DFT results

Within HSE06 (relaxed in HSE06), oxygen interstitial defect in amorphous In-Ga-Zn oxide of metal composition In:Ga:Zn = 1:2:1 (at a site where it rests at charge 0 as a peroxide ion, with O bonded to Ga at 1.87 Å, Zn at 2.22 Å, and O bonded to Zn at 1.96 Å, In at 2.15 Å) (remark: a learned potential made the glass; not checked against measurements, and a related check on crystals missed; one site in one model) is found to have an effective correlation energy U of -1.17 eV. interstitial O atom in the vicinity of the a-Al2O3/a-InGa3Zn2O8 interface (2.9 Å into the amorphous Al2O3 from interface 2, bonded to 4 Al at charge +2, bonded to 3 Al at charge -2) was studied in HSE06 (remark: one site in one model; this method missed its lab check), where its U_eff (q = 0) equals 1.61 eV and its U_eff (q = -1) equals -0.23 eV. Within r²SCAN, an O vacancy near the interface of Al2O3 on GaN(0001) (0.8 Å into the amorphous Al2O3 from interface 1, the Ga face, (0001), of GaN against Al2O3, at a site bonded to 2 Al + 1 Ga) (remark: one site in one model; a lower structure may be missing; the same calculation in HSE06 missed its lab check) is found to have a U_eff (q = +1) of -0.32 eV. molecular O2 at an interstitial site in a-Ga-Zn-O (Ga:Zn atomic ratio 5:1) (at a site beside a void where it rests at charge 0 as a triplet O2 molecule, with O bonded to no metal, and O bonded to no metal) was studied in HSE06 (remark: a learned potential made the glass; not checked against measurements, and a related check on crystals missed; one site in one model), where its effective correlation energy U equals 0.44 eV. oxygen interstitial (O_i) in amorphous In-Ga oxide with In:Ga = 3:1 (at a site where it rests at charge 0 as a peroxide ion, with O bonded to In at 2.12 Å, In at 2.13 Å, In at 2.63 Å, and O bonded to In at 2.16 Å, In at 2.41 Å, In at 2.54 Å) was studied in DD-PBE0 (remark: a learned potential made the glass; not checked against measurements, and a related check on crystals missed; a single hole may be bound too weakly; one site in one model), where its effective correlation energy U equals -0.96 eV. self-trapped holes (a peroxide at charge +2) in amorphous InGaZnO4 (on atoms within a few Å of an O site at the top of the valence band, originally bonded to Ga at 1.87 Å, Zn at 1.94 Å, Zn at 2.07 Å) was studied in HISS (remark: a learned potential made the glass; not checked against measurements, and a related check on crystals missed; a single hole may be bound too weakly; one site in one model), where its effective correlation energy U equals -1.50 eV. an N vacancy near the interface of SiO2 on Si3N4 (5.0 Å into the amorphous Si3N4 from interface 2, at a site bonded to 3 Si) was studied in TASK (remark: one site in one model; the same calculation in HSE06 missed its lab check), where its U_eff (q = 0) equals -1.21 eV. substitutional N on the O site in amorphous In-Ga-O (In:Ga = 2:1) (at an O site originally bonded to Ga at 1.83 Å, In at 2.03 Å, In at 2.11 Å) was studied in HISS (remark: a learned potential made the glass; not checked against measurements, and a related check on crystals missed; a single hole may be bound too weakly; one site in one model), where its effective correlation energy U equals 0.27 eV. Within HSE06, substitutional N on the O site in amorphous In-Zn-O (In:Zn = 1:1) (at an O site originally bonded to Zn at 1.97 Å, In at 2.17 Å, In at 2.17 Å, In at 2.22 Å) (remark: a learned potential made the glass; not checked against measurements, and a related check on crystals missed; a single hole may be bound too weakly; one site in one model) is found to have an effective correlation energy U of -0.31 eV. Within HISS, C at an interstitial site near the interface between (1-100)-oriented 4H-SiC and its SiO2 overlayer (0.1 Å into the amorphous SiO2 from interface 1, bonded to 1 C + 1 O + 1 Si at charge +2, bonded to 1 C + 3 Si at charge -2) (remark: one site in one model; includes a wider rearrangement of the stack; the same calculation in HSE06 missed its lab check) is found to have a U_eff (q = +1) of 0.03 eV, a U_eff (q = 0) of 1.97 eV and a U_eff (q = -1) of 0.73 eV. Within TASK, a Si dangling bond (backed by three Si, a centre of the Pb family) near the interface of SiO2 on (001)-oriented Si (structure model 3) (0.9 Å into the Si from interface 1) (remark: one site in one model; the same calculation in HSE06 failed its lab check) is found to have a U_eff (q = 0) of 0.88 eV. interstitial O in amorphous In-Ga-Zn oxide (In:Ga:Zn = 1:4:1) (at a site where it rests at charge 0 as a peroxide ion, with O bonded to Ga at 1.89 Å, In at 2.11 Å, and O bonded to Ga at 1.94 Å, Zn at 2.10 Å) was studied in HSE06 (relaxed in HSE06) (remark: a learned potential made the glass; not checked against measurements, and a related check on crystals missed; one site in one model), where its effective correlation energy U equals -0.24 eV. Within HISS, vacant O site near the boundary between Al2O3 and Al0.25Ga0.75N(0001) (3.9 Å into the amorphous Al2O3 from interface 2, the N face, (000-1), of Al0.25Ga0.75N against Al2O3, at a site bonded to 4 Al) (remark: one site in one model; a lower structure may be missing; the same calculation in HSE06 missed its lab check) is found to have a U_eff (q = +1) of -1.14 eV. Within HISS, molecular O2 at an interstitial site in a-Ga-Zn-O (Ga:Zn atomic ratio 1:5) (at a site beside a void where it rests at charge 0 as a triplet O2 molecule, with O bonded to Zn at 2.44 Å, and O bonded to Zn at 2.40 Å) (remark: a learned potential made the glass; not checked against measurements, and a related check on crystals missed; one site in one model) is found to have an effective correlation energy U of 0.24 eV. Within HSE06, interstitial O atom in the vicinity of the a-Al2O3/a-InGaZnO4 interface (1.5 Å into the amorphous InGaZnO4 from interface 1, bonded to 1 O at charge +2, bonded to 1 Al + 1 Ga at charge -2) (remark: one site in one model; includes a wider rearrangement of the stack; not converged with the cell's size; this method missed its lab check) is found to have a U_eff (q = +1) of 1.05 eV. Within TASK, interstitial H near the interface of Si0.75Ge0.25 strained to Si(001) (1.3 Å into the Si from interface 1, bonded to 2 Si at charge +1, bonded to 1 Si at charge -1) (remark: one site in one model; the same calculation in HSE06 missed its lab check) is found to have a U_eff (q = 0) of -0.16 eV. Within TASK, interstitial H near the Si4O5N2/Si(001) interface (0.9 Å into the Si from interface 2, bonded to 1 N at charge +1, bonded to 1 Si at charge -1) (remark: one site in one model; its depth differs with its charge; the same calculation in HSE06 missed its lab check) is found to have a U_eff (q = 0) of -0.25 eV. a Si dangling bond (backed by three Si) near the interface of HfO2/nitrided SiO2 on Si(001) (1.1 Å into the Si from interface 1, the upper (001) face of Si against SiO2) was studied in r²SCAN (remark: one site in one model; the same calculation in HSE06 failed its lab check), where its U_eff (q = 0) equals 0.37 eV. Within r²SCAN, an O vacancy near the interface of monoclinic HfO2(001) on amorphous SiO2 (0.2 Å into the monoclinic HfO2 from interface 1, at a site bonded to 2 Hf + 1 Si) (remark: one site in one model; the same calculation in HSE06 missed its lab check) is found to have a U_eff (q = 0) of 2.50 eV. substitutional N on the O site in amorphous In-Zn-O (In:Zn = 2:1) (at an O site originally bonded to Zn at 1.98 Å, In at 2.12 Å, In at 2.12 Å, In at 2.59 Å) was studied in r²SCAN (remark: a learned potential made the glass; not checked against measurements, and a related check on crystals missed; a single hole may be bound too weakly; one site in one model; in a larger cell the conduction band may take its electrons), where its effective correlation energy U equals 0.38 eV. an O2 molecule at an interstitial site in amorphous InGaZnO with an In:Ga:Zn ratio of 1:1:2 (mean over sites beside voids) was studied in HISS (remark: a learned potential made the glass; not checked against measurements, and a related check on crystals missed), where its effective correlation energy U equals 0.06 eV. Within HSE06 (relaxed in HSE06), an O2 molecule at an interstitial site in amorphous InGaZnO with an In:Ga:Zn ratio of 3:1:2 (at a site beside a void where it rests at charge 0 as a triplet O2 molecule, with O bonded to In at 2.59 Å, and O bonded to no metal) (remark: a learned potential made the glass; not checked against measurements, and a related check on crystals missed; one site in one model) is found to have an effective correlation energy U of 0.29 eV. vacant N site near the boundary between SiO2 and GaN(1-100) (1.8 Å into the GaN from interface 2, at a site bonded to 4 Ga) was studied in HISS (remark: one site in one model; the defect moves or rebonds away from this site; a charge may be bound only by the small cell; the same calculation in HSE06 missed its lab check), where its U_eff (q = +2) equals 1.07 eV and its U_eff (q = +1) equals 3.97 eV. nitrogen incorporated in place of oxygen in an amorphous oxide of In, Ga and Zn in the atomic ratio 2:3:1 (at an O site originally bonded to Ga at 1.86 Å, In at 2.05 Å, Ga at 2.23 Å) was studied in r²SCAN (remark: a learned potential made the glass; not checked against measurements, and a related check on crystals missed; a single hole may be bound too weakly; one site in one model; may include the glass's own relaxation), where its effective correlation energy U equals -0.23 eV.